DFT results

When an O atom (bonded to 3 In and 1 Zn; 3.77 Å from the defect) at interstitial H (charge -1; as H on metal; nearest metals Zn at 1.6 Å, In at 1.9 Å, In at 3.0 Å, In at 3.4 Å and In at 3.5 Å) in amorphous In-Ga-Zn oxide (In:Ga:Zn = 3:1:1) is calculated with r²SCAN (remark: not checked against measurements; a learned potential made the glass; usually not the lowest form at this charge; without the cell's charged background, about 0.2 eV higher per unit of positive charge; with the core hole its sign may differ), the initial-state chemical shift of the O 1s binding energy from its mean in the defect-free film is 0.24 eV and the initial-state ΔBE(O 1s) vs. the same atom without the defect is 0.02 eV.
We ran r²SCAN on an O atom (bonded to 4 In; 3.81 Å from the defect) at interstitial H (charge -1; as H on metal; nearest metals In at 1.8 Å, In at 2.8 Å, Zn at 2.9 Å, Ga at 3.2 Å and In at 3.2 Å) in amorphous 10:1:1 indium-gallium-zinc oxide (remark: such values missed their lab check; a learned potential made the glass; usually not the lowest form at this charge; includes a lasting rearrangement of the glass) and found that its ¹⁷O quadrupole coupling C_Q (eQV_zz/h) is 1.82 MHz and its quadrupole asymmetry parameter η is 0.58.
We ran RPBE at r²SCAN's lattice on a pair made of an O monovacancy and substitutional N on the O site in rutile GeO2 (charge -1, C1 symmetry, local vibrational mode: the only one) (remark: its lab check passed, but had no case like this) and found that its harmonic vibrational wavenumber is 960 1/cm.
When a pair made of substitutional O on the As site and substitutional Mg on the Ga site in GaAs (charge -2, Cs symmetry, atom: the defect's Mg, with 1 O, 3 As and 3 Ga as neighbours) is calculated with r²SCAN, the on-site IFC along the stiffest principal axis (rest of the lattice fixed) is 9.42 eV/Å², the on-site force constant along the intermediate principal axis (all other atoms fixed) is 4.50 eV/Å² and the self-force constant along the softest principal axis with the rest of the lattice frozen is 3.27 eV/Å².
When non-polar orthorhombic (Pbcn) HfO2 with S on 6.25% of the anion sites (stress-free, Hf32O60S4 cell) is calculated with HSE06 on r²SCAN+rVV10 geometries (remark: not checked against measurements), the calculated band gap (counting any defect levels) is 4.73 eV.
When one impact of a neutral 5 eV Cl atom on fluorinated monoclinic HfO2(-111) surface with 18.3 F atoms per nm² (0° incidence (along the normal), aimed 0.1 Å from the top Hf atom, passing an F 1.8 Å above the top at 0.54 Å and an Hf at the top at 0.10 Å, slab temperature 0 K) is calculated with r²SCAN molecular dynamics (remark: one trajectory, not a mean), the maximum depth d_max of Cl below the topmost host atom (negative above it) is -2.04 angstrom, the smallest projectile–F internuclear distance during the collision is 1.75 angstrom, the smallest projectile–Hf internuclear distance during the collision is 2.52 angstrom and the smallest projectile–O internuclear distance during the collision is 2.33 angstrom.
When an In atom (bonded to 5 O; to 4 O without the defect; 3.59 Å from the defect) at an O vacancy holding two H (charge +2; as one H on metal and a hydroxyl; the missing O was bonded to 1 In and 2 Ga; nearest metals Ga at 1.8 Å, Ga at 2.0 Å, In at 2.6 Å, In at 3.3 Å and In at 3.3 Å) in amorphous In-Ga-O with In:Ga = 2:1 is calculated with LAK on r²SCAN geometries (remark: such values missed their lab check, which had only other elements; a learned potential made the glass; includes a lasting rearrangement of the glass; the sign means little, as η is near 1), the C_Q (e²qQ/h) of ¹¹⁵In is -246 MHz.
We ran rev-vdW-DF2 on the band of the symmetric C-H stretch of CH3 bonded to Si (3 modes per cell) at the reacting site before the step O-SiMe3* + BCl3 → O-BCl2* + SiMe3Cl (earlier: SiMe3(NMe2) binds at O-H and loses NMe2 as HNMe2) on low-cristobalite SiO2(101) (single-silanol coverage: 4.9 nm⁻²) (1.6 nm² supercell) (remark: such values missed their lab check in r2SCAN+rVV10) and found that its mean harmonic wavenumber weighted by IR intensity is 2931 1/cm.
When an O atom (bonded to 2 In and 2 Ga; 3.58 Å from the defect) at interstitial H (charge +1; as a hydroxyl; nearest metals Ga at 2.3 Å, In at 2.4 Å, Ga at 2.5 Å, In at 2.7 Å and Ga at 2.8 Å) in amorphous In-Ga-O with In:Ga = 1:5 is calculated with r²SCAN (remark: such values missed their lab check; a learned potential made the glass), the ¹⁷O quadrupole coupling C_Q (eQV_zz/h) is -2.57 MHz and the quadrupole asymmetry parameter η is 0.71.
We ran r²SCAN on Al on Ti's site next to interstitial H in tetragonal SrTiO3 (space group I4/mcm) (charge 0, C1 but nearly Cs symmetry, local vibrational mode: the 2nd highest of 3, a bend or wag of H across its bond to O) (remark: the perfect host has unstable modes in r2SCAN) and found that its kinetic energy distribution (KED) fraction for the H atom in the defect is 0.97 and its angle of the mode eigenvector to the crystallographic c axis at the defect's hydrogen atom is 89 deg.
We ran r²SCAN on Os diffusing by the vacancy mechanism in hexagonal TiB2 (space group P6/mmm, No. 191) (substituting for Ti, as a complex with a vacant Ti site) (remark: this method missed its lab check; may not be converged with the cell's size) and found that its activation energy of diffusion at a fixed vacancy concentration is 4.97 eV.
We ran r²SCAN-D4//ωB97X-D3(BJ) on WO(CH3O)F3 + CH3OH → WO(CH3O)2F2 + HF (gas-phase protonolysis) (remark: the same calculation in ωB97M-V missed its lab check on activation energies; the saddle lies below the separated products) and found that its enthalpy of the singlet transition state relative to the separated reactants at 298 K is -18.7 kJ mol⁻¹.
We ran PBEsol ΔSCF on r²SCAN+rVV10 geometries on an F atom (bonded to C; one of 3 alike) of intact adsorbed CF3 on Ru(0001) with one fcc-bound H atom per top-layer Ru atom (θ = 0.99 nm⁻²) (remark: not checked against measurements; at best metastable, as a reacted form is lower) and found that its F 1s BE shift (after adding the work function of the surface without adsorbates, reference: F attached to H in HF vapor) is -3.27 eV.
When an additional B atom in a-Ti42Si8N50 (in one cell, at the most stable site, with nearby atoms N 1.43, N 1.46, Si 2.06, Ti 2.39, Ti 2.76 Å away) is calculated with r²SCAN (remark: a most stable site has a host atom moved to another place, and a lower one may have been missed; a learned potential made the glass), the lowest of the three B vibrational frequencies with host atoms fixed is 506 1/cm, the partial-Hessian vibrational frequency (only the B atom displaced, middle of three modes) is 810 1/cm and the highest of the three B vibrational frequencies with host atoms fixed is 962 1/cm.
We ran HSE06 on r²SCAN geometries on interstitial N at the C core of the basal 30° Shockley partial in SiC (space group P63mc) (4H polytype, Burgers vector 1/3⟨1-100⟩, line along ⟨11-20⟩, glide plane (0001), core structure: glide set, with its core atoms paired along the line, one defect per 12.3 Å of line) (remark: the same calculation in r2SCAN missed its lab check in Si; the core shifts or is rebuilt, so it depends on the defects' spacing) and found that its defect–dislocation interaction energy at E_F = E_g/2 above the VBM, attraction counted as positive, charge +1 at the core and 0 in bulk is 3.31 eV, its dislocation binding energy of the defect with charge +1, positive if attractive is 3.92 eV and its dislocation binding energy of the defect with charge -1, positive if attractive is 3.27 eV.
When the product complex for the gas-phase silylation reaction HfI4 + Si2Cl6 → Hf(SiCl3)I3 + SiCl3I (calculated as a singlet) is calculated with ωB97M-V//ωB97X-D3(BJ) (remark: not checked against measurements), the 298 K enthalpy referenced to the isolated reactants is 72.8 kJ mol⁻¹.
When the band of the symmetric C-H stretch of CH2 bonded to C and N (mixed with the C-H stretch of CH3 bonded to N; one mode per cell) at the reacting site after the step N-Hf(NH2)(NEtMe)2* + NH3 → N-Hf(NH2)2(NEtMe)* + HNEtMe (earlier: Hf(NEtMe)4 binds at N-H and loses NEtMe as HNEtMe, then NH3 replaces the grafted group's NEtMe with NH2, releasing HNEtMe) on NH2/NH-terminated β-Si3N4(0001) (6.0 NH2 nm⁻², 6.0 NH nm⁻²) (1.5 nm² supercell) is calculated with rev-vdW-DF2 (remark: not checked against measurements; the product may have lower forms), the IR intensity per cell with the field normal to the surface is 12 km/mol.
When cyclo[CH2CHCHCHCHCHCHCH] adsorbed on an Al/Cu-terminated η2-CuAl(001) slab (axes b < c < a) is calculated with optB88-vdW//rev-vdW-DF2 (remark: the same calculation in rev-vdW-DF2 missed its lab check), the formation energy referenced to gas-phase CH4 and H2 is 7.76 eV.
We ran optB88-vdW//rev-vdW-DF2 on the reaction Rh(C2H4)2(acac)* → Rh(CH3C(O)CHC(CH2)O)(C2H4)2* + H* on Rh(211) precovered with 5.6 Al per nm² (1.78 nm² cell, acac: acetylacetonate) (remark: the same calculation in rev-vdW-DF2 missed its lab check on clean surfaces' barriers) and found that its E_TS relative to the gas-phase reactant is -2.25 eV.
When Ni(CO)4 adsorbed on (110)-oriented, Al/Ni-terminated NiAl after prior adsorption of 5.3 CH3 per nm² (0.94 nm² surface supercell) is calculated with rev-vdW-DF2 (remark: this method missed its lab check on clean surfaces), the adsorption energy, with more negative values meaning stronger binding is -1.66 eV and the weakening of adsorption relative to the clean surface (positive if weaker) is 0.07 eV.
We ran harmonic transition-state theory on optB88-vdW//rev-vdW-DF2 on the reaction Mo((CH3)3CN)2(N(CH3)2)2* → Mo((CH3)3CN)2(CH3NCH2)(N(CH3)2)* + H* on Mo(110) precovered with 4.6 CO per nm² (1.75 nm² cell) (remark: the same calculation in rev-vdW-DF2 missed its lab check on clean surfaces' barriers; may be too fast, as any rise to the separated fragments isn't counted) and found that its 200 °C forward rate constant, log10(k/s⁻¹) is 9.3, its 300 °C forward rate constant, log10(k/s⁻¹) is 10.0 and its 400 °C forward rate constant, log10(k/s⁻¹) is 10.5.
When a surface Ta atom (bonded to 3 N, and to Cl and Hf of the adsorbate; level with the adsorbate-free surface's top heavy atom; one of 2 alike) beside reacted HfCl4 (split into Cl2Hf (on Ta) and 2 × Cl (on Ta)) on bare θ-TaN(0001), ending in Ta (θ = 1.12 nm⁻²) is calculated with RPBE ΔSCF on r²SCAN+rVV10 geometries (remark: its lab check passed, but had no case like this; the surface is metastable, as it has a lower form; other products may be lower), the ΔBE(Ta 4f7/2) vs. the substrate peak is -0.96 eV.
We ran r²SCAN on Co at the coincidence interface of Mo(110) with Si-terminated 3C-SiC(111) (substituting on the most open Mo site, one solute atom per 0.84 nm², matched at 6:5 surface cells, rotated by 19.5°, SiC strained by 2.3% and 0.2%) (remark: not checked against measurements; an idealized interface, with no sites tried inside the SiC) and found that its solute binding energy relative to a substitutional site in bulk Mo, negative if bound is -0.11 eV.
We ran rev-vdW-DF2 on Si at a subsurface interstitial site of Al-terminated Al3Ti(110) (Si areal density 1.4 nm⁻², energetically preferred site between 2.15 and 5 Å deep) (remark: metastable, as a structure with a displaced host atom lies over 1 eV lower) and found that its largest atomic displacement in the host lattice is 1.11 angstrom and its energy penalty for host lattice deformation is 2.77 eV.
We ran DD-PBE0 on HSE06 geometries on a pair made of substitutional Mg on the Hf site and substitutional F on the O site in ordered Hf0.5Zr0.5O2 (space group Pc, No. 7) (polar orthorhombic phase, Hf and Zr in alternate (001) planes, charge 0, spin 1/2, on the O site with 1 Hf and 2 Zr at a mean 2.11 Å, about C1 symmetry, nucleus: Hf with 7 O at 2.02 to 2.26 Å, 2.26 Å from the atom with the most spin) (remark: this charge is never the stable one; the isotropic part lacks core polarization) and found that its Hf-177 isotropic HFCC is -14.5 MHz and its axial part (A∥ − A_iso)/2 of the ¹⁷⁷Hf hyperfine tensor is -0.53 MHz.
When the etch step CH2F2(g) → CH2 (on 1 N) + 2 F (each on 1 Al), with the surface's Al-N formed, and Al-N parted (CH2F2 breaking its C-F bond) on clean (10-10) facet of AlN (0.93 nm² supercell) is calculated with HSE06-D3(BJ)//r²SCAN+rVV10 (remark: not checked against measurements; crowded by its periodic images), the adsorption energy of the pre-reaction complex (negative if exothermic) is -0.87 eV and the E_rxn (product minus isolated reactants) is -5.48 eV.
We ran harmonic transition-state theory on rev-vdW-DF2 on the surface reaction SiClOCH3(a) → SiOCH3(a) + Cl(a) on the Si termination of HfSi(210) (unit cell axes b < c < a) (remark: this method missed its lab check on barriers) and found that its 200 °C forward rate constant, log10(k/s⁻¹) is 12.2, its 300 °C forward rate constant, log10(k/s⁻¹) is 12.3, its 400 °C forward rate constant, log10(k/s⁻¹) is 12.4 and its log10 of the reverse rate constant in s⁻¹ at 300 °C, per site at unit coverages is 10.2.
When an O atom (neighbours Zn at 1.98 Å (which has 4 O), In at 2.05 Å (6 O), In at 2.13 Å (5 O)) in amorphous 4:1:1 indium-gallium-zinc oxide (defect-free, melt-quenched sample 5, broadened by 1 eV, energy scale aligned to the experimental peak of ZnO) is calculated with LAK with a full core hole on r²SCAN geometries (remark: such values missed their lab check; a learned potential made the glass), the O K-edge onset energy (σ = 0.25 Mb) is 531.30 eV, the spectral centroid E_c of the oxygen K-edge absorption in the range 528 to 548 eV is 538.34 eV, the location of the 1st of 3 maxima in the O K-edge absorption cross-section is 532.9 eV, the energy position of oxygen K-edge XANES peak 2 of 3 is 537.9 eV and the energy position of peak 3 of 3 in the O K-edge absorption spectrum is 541.7 eV.
When the reaction H2* + Cl* → HCl* + H* on Si-terminated MnP-type RhSi(011) (axes b < a < c) precovered with 8.8 Cl per nm² (1.58 nm² surface supercell) is calculated with rev-vdW-DF2 (remark: this method missed its lab check on clean surfaces' barriers; it binds differently on the clean surface), the TS energy shift, covered minus clean surface, gas-referenced is 0.47 eV.
We ran RPBE on rescaled rev-vdW-DF2 geometries on a layer of atomic N on the Si/Ti-terminated C54-TiSi2(131) surface (axes a < b < c, 9.5 N atoms/nm²) (remark: the same calculation in rev-vdW-DF2 missed its lab check on pure metals; the layer reconstructs the surface, and other reconstructions may be lower) and found that its reaction energy per N atom for NH3(g) → N* + 3/2 H2(g), negative if exothermic is 0.09 eV.
When the reaction [Cr(C2HO4)(H2O)4]²⁺ ⇌ [Cr(C2O4)(H2O)4]⁺ + H⁺ in aqueous solution (ligand, in any protonation state: oxalate) is calculated with ωB97M-V/SMD//B3LYP-D4 with 12 explicit outer waters (remark: this method missed its lab check; the method's mean absolute error on like measurements is 1.6 log units), the acid dissociation constant (pKa) at 25 °C is -6.6 and the Δ_rG⦵(25 °C) is -37.7 kJ mol⁻¹.
When a C atom (in C5H5; bonded to H and 2 C, and to W of the surface; C-C 1.47 to 1.49 Å, C-surface W 2.13 Å; one of 2 alike) of the adsorbed product of the step CoCp2 → Co(C5H5)* + C5H5* on bare W(110) (coverage 0.88 per nm²) is calculated with RPBE ΔSCF on r²SCAN+rVV10 geometries (remark: its lab check passed, but had no case like this; the product may have lower forms), the binding energy of the C 1s photoemission line (zero at the Fermi level, calibrated using one measured line) is 283.71 eV.